At the r2SCAN on r2SCAN+rVV10 geometries level, a surface Hf atom (bonded to 5 O and F, and to Cl of the adsorbate; 3.3 Å below the adsorbate-free surface's top heavy atom) beside intact adsorbed AlMe2Cl on non-crystalline HfO2 carrying 6.7 fluorine atoms per nm² of surface (0.84 nm⁻² coverage) (remark: one small patch, and a learned potential made the glass; the surface is metastable, as it has a lower form) shows a Q_Bader of Hf (ground state) of 2.63 e and a Bader charge on core-ionised Hf, counting the hole's positive charge of 2.75 e.